BaIrRhO₆ (P312, trigonal), neutral rhodium self-interstitial, 27-site supercell, all Δμ = 0 relative to the elemental phases
functional: DFT-r2SCAN
remark: doubtful: two programs disagree under PBEsol
formation energy: -1.23 eV

Ag₂GeS₂Te (010) surface (Imm2, orthorhombic), 5.9 Å slab
functional: DFT-HSE06
electron affinity: 4.30 eV

LaYCo₂ (Amm2, orthorhombic), neutral antisite yttrium on the lanthanum sublattice, supercell size: 28 atoms
functional: DFT-PBEsol
mean outward shift of the defect site's first shell of neighbours: -0.032 Å
largest shift of a host atom: 0.084 Å

B₆P₅N (P6̄2m, hexagonal)
functional: rev-vdW-DF2
volume: 15.7 Å³/atom

ordered PbSe₀.₃₇₅Te₀.₆₂₅ (P2/m, monoclinic)
functional: DFT-PBEsol
formation energy: -0.42 eV/atom

NaMg₂AlS₄ (100) surface (I4̄2m, tetragonal), 12.0 Å slab
functional: DFT-PBEsol
ionization energy: 6.13 eV

In₄Ga₂Te₃Se₃ (P3m1, trigonal), bismuth on the tellurium site (site 3 of 3), substituted fraction x = 1/9
functional: HSE06+D3(BJ)
calculated widest gap near the Fermi level: 0.314 eV
calculated gap between filled and empty levels: 0.000 eV

La3RhAl3Ge2 (P-62m), (10-10) surface, 6.2 Å film
functional: r2SCAN+D3(BJ)-ATM+SOC
calculated band gap: 0.00 eV

Mg₂CdZnO₄ (100) surface (I4̄2m, tetragonal), 7.1 Å slab
functional: DFT-PBEsol
electron affinity: 5.97 eV

ordered Ba₂.₅Ca₀.₅Mg₂ (P4/mmm, tetragonal), silver on the magnesium site (site 2 of 2), substituted fraction x = 1/16
functional: DFT-r2SCAN
density of states within about 0.4 eV of the Fermi level: 1.017 states/eV per atom

CuHgInTe3 (Cm)
functional: r2SCAN+D3(BJ)-ATM+SOC
calculated band gap: 0.00 eV

In₂GaAlTe₄ (100) surface (C2, monoclinic), 17.6 Å slab
functional: DFT-HSE06
calculated smallest direct gap: 1.403 eV

Zr₂Ni₄GaSb (P3̄m1, trigonal)
functional: DFT-r2SCAN
lattice constant a: 4.133 Å
lattice constant c: 8.176 Å

RbCrSe₂ (R3̄m, rhombohedral), neutral lithium interstitial, supercell size: 28 atoms
functional: DFT-PBEsol
calculated widest gap near the Fermi level: 0.786 eV
calculated gap between filled and empty levels: 0.000 eV

HfCoPdIn (F4̄3m, cubic), nickel on the palladium site, substituted fraction x = 1/8
functional: PET-OMat-S (machine-learned potential)
substitution energy: 0.42 eV

CoCuAl (P2₁/m, monoclinic)
functional: DFT-r2SCAN
formation energy: -0.17 eV/atom

TaMo (110) surface (I4/mmm, tetragonal), 14.4 Å slab
functional: CHGNet 0.3.0 (machine-learned potential)
surface energy: 2.27 J/m2

Be₇FeCu₈ (Cmmm, orthorhombic), dopant pair: middle
functional: DFT-r2SCAN
density of states within about 0.4 eV of the Fermi level: 0.319 states/eV per atom
spin polarisation near the Fermi level: -23.64 %
net spin moment of the cell: 5.429 μB
largest spin moment on one atom: 2.797 μB

Zr₃VN (C2/m, monoclinic)
functional: DFT-r2SCAN
calculated band gap: 0.00 eV

SrScHfPt₂ (100) surface (I4̄m2, tetragonal), 4.5 Å slab
functional: DFT-r2SCAN
mean distance to the nearest neighbour: 2.656 Å
distance between the film's outermost nuclei: 2.815 Å
shortest distance between two atoms: 2.491 Å

Ba4PI5 (C2/m), (100) surface, 10.1 Å film
functional: PET-OMAD-S (machine-learned potential)
surface energy: 0.07 J/m2

YGe₃ (110) surface (Cmcm, orthorhombic), 11.8 Å slab
functional: HISS
remark: doubtful: it includes the strain energy of another functional's geometry
surface energy: 1.15 J/m2

Nb2Cr3Al (R-3m)
functional: DFT (LDA)
density of states within about 0.4 eV of the Fermi level: 0.664 states/eV per atom

Ta₃V₃Rh₂ (R32, rhombohedral)
functional: DFT-r2SCAN
volume: 15.2 Å³/atom